Calculations on NaTaS₃ (space group C2/c) with DFT (r2SCAN) yield an energy above hull of 21 meV/atom, a cohesive energy of 4.79 eV/atom, a density of 4.38 g/cm³ and a formation energy with spin-orbit coupling of -1.206 eV/atom. Calculations on Ca₅Pt₂Sn₅ (space group C2/m) with DFT (r2SCAN) yield an absorption of a small sphere in water (400 to 700 nm) of 17 μm²/μm³ and an absorption of a small sphere in water (700 to 1350 nm) of 9.4 μm²/μm³. Calculations on CoAlSi (space group F4̄3m) with DFT (r2SCAN) yield a mean Bader charge (Co) of -1.88 e, a mean Bader charge (Al) of 2.07 e and a mean Bader charge (Si) of -0.19 e. Calculations on ZrTaMo₂ (space group Imm2) with DFT (r2SCAN) yield a nearest neighbours (Mo–Mo) of 2.70 Å, a nearest neighbours (Zr–Mo) of 2.81 Å and a nearest neighbours (Ta–Mo) of 2.82 Å.